Simulation summary

DFT (PBEsol) gives CrB-type NbB (+1% (010) biaxial strain) a power reflection coefficient at 589 nm of 52.92 %, a n(589 nm) of 3.212, an optical constant k at λ = 589 nm of 3.090, a n(193 nm) of 2.006 and an optical constant k at λ = 193 nm of 2.479. DFT (r2SCAN) gives MgAl2O4 spinel (Fd-3m) (+1.5% uniaxial strain along [111], other dimensions held) a power reflection coefficient at 589 nm of 6.584 %, a n(589 nm) of 1.690, an optical constant k at λ = 589 nm of 0.000, a n(193 nm) of 1.941 and an optical constant k at λ = 193 nm of 0.146. Experimentally, unstrained MgAl2O4 (spinel, Fd-3m) has a refractive index of 1.718 (at 589 nm). SG4 predicts that W4SO7 (R3) has a power reflection coefficient at 589 nm of 55.54 %, a n(589 nm) of 1.880, an optical constant k at λ = 589 nm of 2.936, a n(193 nm) of 2.128 and an optical constant k at λ = 193 nm of 1.385. DFT (r2SCAN) predicts that trigonal C3 Si1 Ta1 Zr5 (P3m1) has a power reflection coefficient at 589 nm of 52.76 %, a n(589 nm) of 3.241, an optical constant k at λ = 589 nm of 3.075, a n(193 nm) of 1.577 and an optical constant k at λ = 193 nm of 1.898. DFT (r2SCAN) predicts that rhombohedral Ca1 Se2 Y1 (R$\bar{3}$m) (+4.5% equibiaxial strain in (0001), other strain components zero) has a power reflection coefficient at 589 nm of 7.710 %, a n(589 nm) of 1.328, an optical constant k at λ = 589 nm of 0.580, a n(193 nm) of 2.183 and an optical constant k at λ = 193 nm of 1.984. DFT (PBEsol) gives hexagonal Au3 Ni8 Pd1 (P$\bar{6}$m2) a power reflection coefficient at 589 nm of 66.78 %, a n(589 nm) of 2.249, an optical constant k at λ = 589 nm of 4.065, a n(193 nm) of 1.335 and an optical constant k at λ = 193 nm of 1.636. OFR2 gives tetragonal C1 Hf1 N1 Zr1 (P4mm) a power reflection coefficient at 589 nm of 34.60 %, a n(589 nm) of 1.638, an optical constant k at λ = 589 nm of 1.749, a n(193 nm) of 2.242 and an optical constant k at λ = 193 nm of 1.862. DFT (r2SCAN) predicts that rhombohedral Co3 Ru1 W2 (R$\bar{3}$m) (with the lattice vectors of Nb$_2$RuCo$_3$) (remark: doubtful: the cells may be in different spin or electronic states, so their differences needn't come from the stated change) has a power reflection coefficient at 589 nm of 62.59 %, a n(589 nm) of 3.256 and an optical constant k at λ = 589 nm of 4.086.